DFT results

## amorphous HfO₂ film on amorphous Al₂O₃, Hf atom (bonded to 6 O at 2.08 to 2.76 Å and 1 Al at 3.09 Å; 2.1 Å from the defect's centre; 0.4 Å into the amorphous HfO2 from the interface) at an O vacancy (charge -2; 0.5 Å into the amorphous Al2O3 from the interface) in a stack
r²SCAN ΔSCF on HSE06 geometries results
remark: atoms' shifts narrowly missed their lab check; one small model of the interface; the frozen core made Hf's shifts 21% too large in test molecules
core-level Hf 4f binding-energy shift (relative to the mean line inside the amorphous HfO2 without the defect): -1.34 eV